DFT results

According to HSE06, Sr3Rh2O7 (Ccce, No. 68) has a size of the largest magnetic moment inside any rhodium atomic sphere of 0.56 μB and a size of the largest magnetic moment inside any oxygen atomic sphere of 0.13 μB.

At the r2SCAN level, La2PdGa4Al3 (P-4m2, No. 115) shows a width of the photon-energy range with hyperbolic dispersion of 0.00 eV and an average interband contribution to Im(ε) in the 800–2500 nm range of 46.

According to r2SCAN, PdZn5 (P-62m, No. 189) has a nearest-neighbour spacing d(Zn–Zn) of 2.66 Å and a minimum palladium–zinc bond distance d_min of 2.67 Å.

At the r2SCAN level, SrPt3In2 (P6/mmm, No. 191) shows a DOS at the Fermi level of 0.27 per eV per atom.

At the r2SCAN level, Li4Sr2PbSn (Pmm2, No. 25) shows a perceptual lightness L* of 79, a color coordinate a* of 1, a b* value of 2 and a C* (CIELAB color) of 2.

At the r2SCAN shifted to the HSE06 gap level, SrLa2PtO6 (P21/c, No. 14) shows a direct absorption edge (α = 1 μm⁻¹) of 4.04 eV, a calculated absorption onset energy minus bandgap of 0.13 eV, a direct absorption edge (α = 10 μm⁻¹) of 5.46 eV, a coefficient of direct absorption for 589 nm light of 0.00 per μm and an ideal solar conversion efficiency of a 0.5 micron thick PV cell without phonon-assisted absorption of 0.0 %.

At the r2SCAN+rVV10 level, Y2Te2Se (Ibam, No. 72) shows a bulk modulus of elasticity of 53.6 GPa.

At the r2SCAN level, MnFe3Al4 (P4/mmm) shows a K0 of 130 GPa.

At the r2SCAN level, Ba2Al2Si3 (C2/m, No. 12) shows a Ba 5d PDOS at EF (states/eV/Ba atom) of 0.26, an Al 3p PDOS at EF (states/eV/Al atom) of 0.10 and a Si 3p PDOS at EF (states/eV/Si atom) of 0.60.

According to r2SCAN, Mg7Pd2Ag (P3m1, No. 156) has a Pd 4d PDOS at EF (states/eV/Pd atom) of 0.094 and an Ag 4d PDOS at EF (states/eV/Ag atom) of 0.027.

At the r2SCAN level, HfNi2P2 (P-3m1, No. 164) shows an ε2 at 0.5 eV excluding the intraband (Drude) term of 71, an ε2 at 0.75 eV excluding the intraband (Drude) term of 25, an ε2 at 1 eV excluding the intraband (Drude) term of 16, an ε2 at 1.25 eV excluding the intraband (Drude) term of 14, an ε2 at 1.5 eV excluding the intraband (Drude) term of 12 and an ε2 at 2 eV excluding the intraband (Drude) term of 13.

At the r2SCAN with spin–orbit coupling level, Rb4SrCd3F12 (Im-3m, No. 229) shows an energy separation of the spin-split valence bands of 0.00 meV, a linear spin-splitting coefficient for holes of 0.00 eV Å, a spin splitting of the conduction band of 0.00 meV and a conduction-band spin-splitting coefficient α of 0.00 eV Å.